Calculated properties

- Co1 Cu2 O4 (Fd-3m, #227): r2SCAN+U E$_{f}$ -0.9 eV per atom
- Ce1 Cu1 Re2 Si2 (Cmcm, #63): DFT-PBE E$_{f}$ -0.5 eV per atom